When Ni5(SeO3)4Br2 (P-1, #2) is calculated with r2SCAN+U shifted to the HSE06 gap, the refractive index at 35° from [001] at a wavelength of 589 nm is 1.97, the refractive index at 58° from [001] at a wavelength of 589 nm is 1.99 and the 589 nm refractive index along an indicatrix axis inclined at 40° to a is 2.03.
We ran r2SCAN+rVV10 shifted to the HSE06 gap on SbBO3 (P21/c) and found that its b-axis refractive index at 589 nm is 1.94, its refractive index at 30° from [001] at a wavelength of 589 nm is 1.96 and its 589 nm refractive index along an indicatrix axis inclined at 13° to a is 2.03.
When BaLaSe2 (R-3m, #166) is calculated with r2SCAN+rVV10, the dip position in the reflection spectrum is 530 nm and the reflectivity at the dip is 6 %.
We ran r2SCAN meta-GGA on K2Sn(SO4)2 (R-3m) and found that its VB1–VB2 splitting is 0.83 eV.